{"formula": "orthorhombic Nb1 O5 W1", "sg": "Amm2", "xc": "PET-MAD-S 1.6 (machine-learned potential)", "average volume per atom [Å³ per atom]": 13.5}